DFT results

Crystal; Space group; System; Functional; Result
EuCoGe3; I4mm; (100) surface, 8.5 Å film; MACE-MPA-0 (machine-learned potential); E_surf 0.91 J/m2
scheelite-type YVO4; I41/a; Ce substituting for Y, 12.5% Ce; PBEsol; "net magnetic moment of the simulation cell (spin only) 0.999 μB; largest on-site spin moment 0.677 μB"